DFT results

Task: estimate the rev-vdW-DF2 on r²SCAN+rVV10 geometries result for the reaction Si-Si + HBr → Si-Br + H-Si of one molecule with one Si-Si bond in amorphous H$_{12}$Si$_{108}$ (a-Si:H, 10 at.% H) (at one 2.33 Å bond selected for its low-energy transition state, attacked Si coordinated to 4 Si, leaving Si to 4 Si at 89°, 111° and 134° to that bond) (remark: not checked against measurements; a learned potential made the glass; some cells of the glass have a lower form).
Answer: energy of the molecule beside the bond before it reacts (relative to the free gas and the empty glass) -0.48 eV

Q: What does BEEF-vdW on rescaled rev-vdW-DF2 geometries give for a layer of atomic N on the Co/Si-terminated CoSi(100) surface (5.1 N atoms/nm²) (remark: the same calculation in rev-vdW-DF2 missed its lab check on pure metals; the clean slab may be magnetic; metastable, as a structure with two adatoms bonded lies lower)?
A: The mean adsorption energy per N atom (N taken from gaseous NH3 minus 3/2 H2, negative if exothermic) is 1.01 eV.

Task: estimate the HSE06 hybrid DFT result for hafnium at the indium position adjacent to zinc at the indium position (Hf$_{\mathrm{In}}$–Zn$_{\mathrm{In}}$) in bixbyite In$_2$O$_3$ (No. 206) (lowest formation energy configuration for each q) (remark: not checked against measurements).
Answer: change in formation energy at a hydrostatic volume change of -1.5% (charge 0) -84 meV, change in formation energy at a hydrostatic volume change of +1.5% (charge 0) 78 meV, change in formation energy at -2% biaxial strain in the (001) plane in the most favourable orientation (charge 0) -144 meV, change in formation energy at +2% biaxial strain in the (001) plane in the most favourable orientation (charge 0) 78 meV, change in formation energy at -1% strain under uniaxial stress along [110] in the most favourable orientation (charge 0) -33 meV and change in formation energy at +1% strain under uniaxial stress along [110] in the most favourable orientation (charge 0) 12 meV

Task: estimate the PBEsol on HSE06 geometries result for aluminum at the hafnium position adjacent to lanthanum at the zirconium position (Al$_{\mathrm{Hf}}$–La$_{\mathrm{Zr}}$) in ordered Hf$_{0.5}$Zr$_{0.5}$O$_2$ (No. 7) (polar orthorhombic phase, Hf and Zr in alternate (001) planes, charge -1, spin 1/2, about C1 symmetry, nucleus: O with 1 Al at 1.87 Å, 1 O at 2.11 Å, 1 Zr at 2.14 Å and 1 La at 2.50 Å, with the most spin) (remark: this charge is never the stable one).
Answer: isotropic ¹⁷O hyperfine coupling a -38.2 MHz, axial ¹⁷O hyperfine coupling b (A∥ = a + 2b) -67.1 MHz, quadrupole coupling eQVzz/h of ¹⁷O -6.07 MHz and net spin on the atom (in its Voronoi cell) 0.432 electrons

Task: estimate the rev-vdW-DF2 result for the band of the O-C stretch of CH3 bonded to O (the lower in wavenumber of 2 such; one mode per cell) at the reacting site after the step Hf-O-H* + Ti(OMe)4 → Hf-O-Ti(OMe)3* + MeOH (earlier: HfCl4 binds at O-H and loses Cl as HCl, then H2O replaces the grafted group's Cl with OH, releasing HCl (three times)) on low-cristobalite SiO$_2$(101) (single-silanol coverage: 4.9 nm⁻²) (1.6 nm² supercell) (remark: not checked against measurements; the product may have lower forms).
Answer: infrared intensity (per cell, field normal to the surface) 2.4 km/mol

Q: What does B3LYP-D4/C-PCM give for the aqueous cleavage of the Si-C bond of SiF$_3$-CH$_2$Cl (a cluster model of a low-k film, as made or after a plasma) by HF (3 additional explicit H₂O, etchant at 1 mol L⁻¹, associative reaction path) (remark: this method missed its lab check)?
A: The Gibbs energy rise at 25 °C (between the two points that set ωB97M-V's barrier) is 146.2 kJ/mol.

Task: estimate the r2SCAN meta-GGA result for a Ga atom (with a share of the trapped electrons; neighbours O at 1.86, 1.90, 1.99 and 2.11 Å; nearest metal In at 2.65 Å; 3.57 Å from the defect) at interstitial H (charge -1; as a hydroxyl; nearest metals Zn at 2.6 Å, Zn at 2.6 Å, Zn at 2.6 Å, Ga at 2.7 Å and Zn at 2.7 Å) in amorphous In-Ga-Zn oxide (In:Ga:Zn = 1:3:6) (remark: not checked against measurements; a learned potential made the glass; metals trap two of the electrons, and in HSE06 such forms are almost never as stable as charge +1; includes a lasting rearrangement of the glass; without the cell's charged background, about 0.2 eV higher per unit of positive charge; with the core hole its sign may differ).
Answer: initial-state Ga 1s binding-energy shift (relative to its element's mean in the defect-free film) 0.04 eV and initial-state Ga 1s binding-energy shift (relative to the same atom without the defect) 0.11 eV

Q: What does r²SCAN-D4//ωB97X-D3(BJ) give for the reactant-complex minimum on the gas-phase potential energy surface for the oxidative addition PtCl2(CO) + PH3 → PtH(PH2)Cl2(CO) (multiplicity: singlet) (remark: not checked against measurements)?
A: The enthalpy at 298 K relative to the separated reactants is -198.6 kJ/mol.

Task: estimate the r²SCAN with HSE06 band edges result for Mn on Ta's site in ferroelectric LiTaO3 (R3c) (remark: less sure for a partly filled d or f shell; a charge may not be stable; the host's gap is unsure; this method missed its lab check).
Answer: transition level above valence band (+2/+1) 0.95 eV, transition level below conduction band (+2/+1) 4.48 eV, transition level above valence band (+1/0) 1.15 eV, transition level below conduction band (+1/0) 4.29 eV, transition level above valence band (0/-1) 1.28 eV and transition level below conduction band (0/-1) 4.16 eV

Task: estimate the r²SCAN ΔSCF on r²SCAN+rVV10 geometries result for a surface Al atom (bonded to 3 N, and to C of the adsorbate; 0.2 Å above the adsorbate-free surface's top heavy atom) beside reacted GaEt3 (split into C4H10Ga (on Al and N) and C2H5 (on Al)) on bare (10$\bar{1}$0) face of AlN (1.08 nm⁻² coverage) (remark: its lab check passed, but had no case like this; its calibration, in a metal, may not carry over; other products may be lower).
Answer: core-level Al 2p3/2 binding energy (from the vacuum level of the adsorbate-free surface, calibrated to one measured line) 76.91 eV

Task: estimate the RPBE on r²SCAN geometries result for Ta on W's site in amorphous W50Si20N30 (mean over sites) (remark: not checked against measurements; a learned potential made the glass; some hops don't start from their lowest state; sites were chosen for an easy hop of the host's atom).
Answer: binding energy to a neighbouring W vacancy (positive if they attract) 0.10 eV, barrier to hop into a neighbouring W vacancy 0.97 eV and activation energy of the vacancy hop relative to W's own (barrier difference less binding) -0.27 eV

Task: estimate the detailed balance with unit sticking on r²SCAN+rVV10//rev-vdW-DF2 result for CF$_2$O on the (111) surface of platinum (remark: the same calculation in rev-vdW-DF2 missed its lab check on binding energies).
Answer: log10 of the desorption rate constant in s⁻¹ (200 °C) 12.1, log10 of the desorption rate constant in s⁻¹ (300 °C) 12.4 and log10 of the desorption rate constant in s⁻¹ (400 °C) 12.7